First-principles data

According to r2SCAN+rVV10 with HSE06 band edges, orthorhombic CsS(010) on a rhombohedral Te4O9(0001) substrate has a VBO (film − the substrate) of 3.10 eV and a CBO (film − the substrate) of 2.19 eV. At the r2SCAN+rVV10 with HSE06 band edges level, I-42d ZnGeAs2(110) on F-43m CuBr(110) (remark: not checked against measurements) shows a VBO (film − the substrate) of 0.63 eV and a CBO (film − the substrate) of -0.53 eV. According to r2SCAN+rVV10 with HSE06 band edges, trigonal CaI2(0001) on a hexagonal Nd2O3(0001) substrate (remark: 4f levels left out) has a VBO (film − the substrate) of -0.31 eV and a CBO (film − the substrate) of -1.31 eV. At the r2SCAN+rVV10 with dielectric-dependent hybrid r2SCAN band edges level, F-43m CdS(110) on F-43m InP(110) shows a VBO (film − the substrate) of -1.11 eV. When the interface of InP with CdS is measured, the valence band offset is 0.77 eV (in size, (100) face, crystalline CdS on InP(100), photoemission).